Q: What does PET-MAD, anharmonic (SCPH), static frequency at 300 K, on a structure that the potential relaxed and DFT didn't give for TlCu$_{4}$Se$_{3}$ (space group P4/mmm) (temperature: 300)?
A: The static frequency of the lowest optical mode at Γ at 300 K by SCPH in a learned potential is 26 cm⁻¹.